First-principles data

Q: What does HSE06 ΔSCF on r²SCAN+rVV10 geometries give for an Al atom (bonded to 3 H and N, and to O of the surface) of intact adsorbed AlH3(NMe3) on hydroxylated α-Al2O3(0001), with 15.3 bridging OH per nm² (coverage 0.73 per nm²) (remark: not checked against measurements)?
A: The core-level Al 2p3/2 binding-energy shift (relative to Al bonded to 3 H and N in gaseous AlH3(NMe3)) is -1.08 eV.

Task: estimate the r²SCAN ΔSCF on r²SCAN+rVV10 geometries result for a surface Al atom (bonded to 3 N, and to N of the adsorbate; 0.1 Å above the adsorbate-free surface's top heavy atom; one of 3 alike) beside reacted W(NtBu)2(NMe2)2 (split into C10H24N3W (on Al and N) and C2H6N (on Al)) on bare AlN(10-10) (coverage 0.59 per nm²) (remark: its lab check passed, but had no case like this; other products may be lower).
Answer: ΔBE(Al 2p3/2) vs. the substrate peak 0.10 eV, Al 2p3/2 BE shift from the substrate line (initial-state part only) 0.09 eV and final-state (screening) contribution to the Al 2p3/2 binding energy shift from the substrate line 0.01 eV